DFT results

- a-Si3N4 (4.3 F nm⁻², 4.3 NH nm⁻²), etch step (*N)3SiF + HF(g) → (*N)2SiF2 + *NH (HF breaking the Si-N back bond), Si site with initial bond lengths Si-F 1.58 Å and Si-N 1.73, 1.77, 1.80 Å, breaking the 1.80 Å bond, 1.16 nm² cell: transition-state theory on HSE06-D3(BJ)//r2SCAN+rVV10 (remark: r2SCAN+rVV10 missed its lab check on barriers; its edge-sharing tetrahedra may be unusually reactive; one patch of a glass that a learned potential made; one site of one small amorphous model; the surface is metastable, as it has a lower form) common logarithm of the rate in s⁻¹ per empty site for crossing the barrier from the gas at 1 Torr and 25 °C -8.5, common logarithm of the rate in s⁻¹ per empty site for crossing the barrier from the gas at 1 Torr and 250 °C -3.8, common logarithm of the rate in s⁻¹ per empty site for crossing the barrier from the gas at 1 Torr and 600 °C -1.3, log10 of the forward rate constant (s⁻¹) at 25 °C, starting from the adsorbed reactant -6.1, log10 of the forward rate constant (s⁻¹) at 250 °C, starting from the adsorbed reactant 1.6, log10 of the forward rate constant (s⁻¹) at 600 °C, starting from the adsorbed reactant 5.6
- H-terminated Si(111) (one H per surface Si atom), etch step (*Si)SiI3 + H2O(g) → *SiH + SiI3(OH)(g) (H2O breaking the last Si-Si back bond), 1.15 nm² supercell: transition-state theory on HSE06-D3(BJ)//r2SCAN+rVV10 (remark: r2SCAN+rVV10 missed its lab check on barriers; a lower path may exist) common logarithm of the rate in s⁻¹ per empty site for crossing the barrier from the gas at 1 Torr and 25 °C -27.5, common logarithm of the rate in s⁻¹ per empty site for crossing the barrier from the gas at 1 Torr and 250 °C -14.7, common logarithm of the rate in s⁻¹ per empty site for crossing the barrier from the gas at 1 Torr and 600 °C -7.8, log10 of the forward rate constant (s⁻¹) at 25 °C, starting from the adsorbed reactant -22.1, log10 of the forward rate constant (s⁻¹) at 250 °C, starting from the adsorbed reactant -8.2
- hydroxylated (101) surface of α-cristobalite SiO2, 4.9 OH nm⁻², all single silanols, reaction Hf-O-H* + AlMe3 → Hf-O-AlMe2* + CH4 (next cycle's ligand exchange; following O-H* + HfCl4 → O-HfCl3* + HCl and then O-HfCl3* + H2O → O-HfCl2(OH)* + HCl and then O-HfCl2(OH)* + H2O → O-HfCl(OH)2* + HCl and then O-HfCl(OH)2* + H2O → O-Hf(OH)3* + HCl; the grafted Hf is bonded to one O and one OH of the surface), surface cell area 1.63 nm²: transition-state theory on rev-vdW-DF2//r2SCAN+rVV10 (remark: r2SCAN+rVV10 missed its lab check on barriers) lg(r/s⁻¹) per free surface site, gas → TS, 1 Torr, 400 °C 4.6, base-10 logarithm of the rate constant (s⁻¹) at 100 °C, with the adsorbed state as the initial state 5.9, base-10 logarithm of the rate constant (s⁻¹) at 200 °C, with the adsorbed state as the initial state 7.3, base-10 logarithm of the rate constant (s⁻¹) at 300 °C, with the adsorbed state as the initial state 8.3, base-10 logarithm of the rate constant (s⁻¹) at 400 °C, with the adsorbed state as the initial state 9.0
- Si0.5Ge0.5(100)-(2×1) with one H per dimer atom, etch step (*Ge)2SiF2 + HF(g) → (*Ge)SiF3 + *GeH (HF breaking the Si-Ge back bond; once the site has reacted with 1 HF), Si site with initial d(Si–F) = 1.60, 1.60 Å and d(Si–Ge) = 2.37, 2.37 Å, 1.22 nm² supercell: transition-state theory on rev-vdW-DF2//r2SCAN+rVV10 (remark: r2SCAN+rVV10 missed its lab check on barriers; a lower path may exist; one random arrangement of the alloy) log10 of the pseudo-first-order rate constant in s⁻¹ per free site, from the gas at 1 Torr and 25 °C -14.4, log10 of the pseudo-first-order rate constant in s⁻¹ per free site, from the gas at 1 Torr and 250 °C -7.0, log10 of the pseudo-first-order rate constant in s⁻¹ per free site, from the gas at 1 Torr and 600 °C -2.9, base-10 logarithm of the forward rate constant in s⁻¹ at 25 °C, with the adsorbed state as the initial state -8.5, base-10 logarithm of the forward rate constant in s⁻¹ at 250 °C, with the adsorbed state as the initial state 0.3
- H-covered Ge(001)-2×1, reaction GaCl3(g) + H* → GaCl2* + HCl(g) (exchange with a surface group; the two bonds swap partners) at a surface Ge atom, 2.56 nm² cell: transition-state theory on HSE06-D3(BJ)//r2SCAN+rVV10 (remark: not checked against measurements; a lower path may exist) lg(r/s⁻¹) per free surface site, gas → TS, 1 Torr, 300 °C 0.3, lg(r/s⁻¹) per free surface site, gas → TS, 1 Torr, 400 °C 0.6, lg(r/s⁻¹) per free surface site, gas → TS, 1 Torr, 500 °C 0.8, base-10 logarithm of the rate constant (s⁻¹) at 300 °C, with the adsorbed state as the initial state 3.5, base-10 logarithm of the rate constant (s⁻¹) at 400 °C, with the adsorbed state as the initial state 5.0, base-10 logarithm of the rate constant (s⁻¹) at 500 °C, with the adsorbed state as the initial state 6.1
- otherwise H-covered 4H-SiC(000-1) with bilayer steps, reaction C2H4(g) → C2H4* (addition to dangling bonds; one C atom bonds to each site) at an atom of a step's edge and a top atom bonded to it (bare Si and bare C), 2.62 nm² cell: transition-state theory on RPBE//r2SCAN+rVV10 (remark: r2SCAN+rVV10 missed its lab check on barriers) lg(r/s⁻¹) per free surface site, gas → TS, 1 Torr, 1100 °C 0.0, lg(r/s⁻¹) per free surface site, gas → TS, 1 Torr, 1350 °C 0.4, lg(r/s⁻¹) per free surface site, gas → TS, 1 Torr, 1600 °C 0.7